Simulation summary

Formula, Space group, Case, Theory, Remark, Result
Nb2RhAl3, P63/mmc, -, PET-OMat-S (machine-learned potential), without LO-TO splitting, ω_max(Γ) 499 1/cm
Mg2SiO4, P-3m1, "Ga substituting for Mg (site 1 of 2), 1 in 12", vdW-DF-cx, -, total spin moment per cell 1 μB; largest local magnetic moment (spin contribution) 0.491 μB
Cu2Al3, P-3m1, "Fe-on-Al substitution (Fe_Al) (11-fold site), on 1 of 18 sublattice sites", DFT (PBEsol), doubtful, energy of substitution 0.10 eV
BaSrHgSn, F-43m, "neutral Hg vacancy (V_Hg), simulation box of 32 atoms", hybrid DFT (HSE06), -, computed maximum gap around the Fermi energy 0.543 eV; computed electronic gap between occupied and empty levels 0.543 eV
AlIn3N4, Amm2, -, DFT (r2SCAN), -, G_Hill 57.58 GPa; VRH Young's modulus 152.2 GPa; enthalpy of mixing ΔH_mix from the P42/mnm end members AlN and InN 63.90 meV per atom; Poisson's ratio νH in the Hill approximation 0.321; empirical Vickers hardness estimate 8.694 GPa; polycrystalline longitudinal elastic wave velocity vl 6.039 km/s
LaIrCoSi2, I-4m2, "neutral Si antisite on the Co site (Si_Co), simulation box of 25 atoms", DFT (r2SCAN), -, density of states within about 0.4 eV of the Fermi energy 0.479 states/eV per atom
Ba2SrAg (11-20), R3m, slab thickness = 6.8 Å, r²SCAN+D3(BJ)-ATM, -, density of states within about 0.2 eV of the Fermi energy 1.380 states/eV per atom
Ir4Bi4TeS3, R3, -, DFT (PBEsol), -, hole effective mass mh* harmonically averaged over directions 0.330 m_0; enthalpy of mixing ΔH_mix from the P213 end members IrBiTe and IrBiS 46.83 meV per atom
NbRu5NiAl5, I-4m2, "neutral Al vacancy (V_Al) (site 3 of 3), relative to the pure elements, supercell of 24 atoms", optB86b-vdW, doubtful: it includes the strain energy of another functional's geometry, ΔEf 4.01 eV
Bi5SbS4Te5, Cm, -, DFT (r2SCAN), doubtful: it includes the strain energy of another functional's geometry, formation energy from the elements -0.25 eV/atom
TiFe2Ir, F-43m, "neutral Fe vacancy (V_Fe) (next to 4 Fe and 4 Ti), relative to the pure elements, supercell of 32 atoms", DFT (PBEsol), -, ΔEf 1.50 eV
FrTl3I4, Cmmm, "Cd-on-Tl substitution (Cd_Tl) (site 1 of 2), on 1 of 12 sublattice sites", r²SCAN+rVV10, -, total spin moment per cell 1 μB; largest local magnetic moment (spin contribution) 0.517 μB
Ca2CuO3, Immm, "Li-on-Cu substitution (Li_Cu), on 1 of 5 sublattice sites", vdW-DF3-opt1, doubtful: it includes the strain energy of another functional's geometry, energy of substitution -1.76 eV
VRe2O8, P-3m1, -, vdW-DF2, -, cell volume per atom 16.5 Å^3/atom
TiAu4, I4/m, "Hf-on-Au substitution (Hf_Au), x_Hf = 25%", DFT (PBEsol), -, density of states within about 0.4 eV of the Fermi energy 0.757 states/eV per atom
Ru5Rh, C2/m, -, MACE-MPA-0 (machine-learned potential), -, cell volume per atom 13.9 Å^3/atom
Zn6S5Se (10-10), P31m, slab thickness = 17.2 Å, GAM, -, conduction band minimum below the vacuum level 3.46 eV
Co2PtNi3Al6 (100), P2/m, slab thickness = 18.3 Å, hybrid DFT (HSE06), doubtful, work function 4.75 eV
Ta2Fe7NiRh2, P21, intermediate pair, HSE12s, doubtful: it includes the strain energy of another functional's geometry, defect pairing energy (negative when pairing is favourable) -0.093 eV
B5N4P, I-4m2, -, DFT (PBEsol), -, formation energy from the elements -0.88 eV/atom
HfVS2Se2, -, "Cr-on-vanadium substitution (Cr_V) in a sheet, on 1 of 6 sublattice sites", DFT (r2SCAN), -, length of lattice vector a 3.546 Å; unit-cell edge length b 6.125 Å; thickness between the outermost atoms 3.132 Å; mean dopant–neighbour distance over the 6 closest atoms 2.508 Å; relative variation of the area per atom -0.020 %
PbTi2O5 (100), Pmmn, slab thickness = 9.3 Å, HSE12s, -, computed band gap 4.23 eV
Al5Se8 (001), F-43m, slab thickness = 5.2 Å, PET-OMat-S (machine-learned potential), -, specific surface energy 0.04 J/m^2
Mg3CuAl3Ge2, P31m, "Ni-on-Ge substitution (Ni_Ge), on 1 of 6 sublattice sites", optB86b-vdW, doubtful: it includes the strain energy of another functional's geometry, energy of substitution -0.43 eV
Rb2PoCl6, I4/m, -, hybrid DFT (HSE06), -, computed band gap 4.35 eV
Bi8O8Te3S, P4/mmm, -, MACE-MPA-0 (machine-learned potential), -, cell volume per atom 19.9 Å^3/atom
ZrTiCu2Si4, P4mm, "neutral Si antisite on the Cu site (Si_Cu), simulation box of 32 atoms", DFT (LDA), -, density of states within about 0.4 eV of the Fermi energy 0.262 states/eV per atom
RhGaSe3, -, "neutral Rh vacancy (V_Rh) in a sheet, simulation box of 20 atoms", SCAN, "doubtful: the cell, or its vacuum, may be too small for this result", total spin moment per cell 1 μB; largest local magnetic moment (spin contribution) 0.245 μB
VSn2 (0001), P6422, slab thickness = 9.7 Å, HSEsol, doubtful: it includes the strain energy of another functional's geometry, specific surface energy 0.60 J/m^2
Mg2AuSn (110), P4/mmm, slab thickness = 6.9 Å, r²SCAN+rVV10, doubtful: it includes the strain energy of another functional's geometry, specific surface energy 0.88 J/m^2
ZrGe2O6 (11-20), P-31m, slab thickness = 9.8 Å, HSEsol, doubtful: it includes the strain energy of another functional's geometry, specific surface energy 1.43 J/m^2
AgAl4, I4/mmm, -, DFT (PBEsol), doubtful, density of states within about 0.2 eV of the Fermi energy 0.332 states/eV per atom